Computed values

formula  space group  case  functional  remark  result
gaseous Ta(SH)2  -  name: bis(sulfanyl)tantalum  ωB97X-D3(BJ)  a ground state's spin is unsure  zero-point vibrational energy 0.467 eV; lowest normal-mode frequency (harmonic) 86 cm⁻¹; maximum harmonic vibrational wavenumber 2500 cm⁻¹
ZrN  Fm-3m  Sn on Zr's site  optB86b-vdW on r2SCAN geometries  not checked against measurements  dissolution energy of Sn with elemental bulk Sn and Zr as reference states 6.28 eV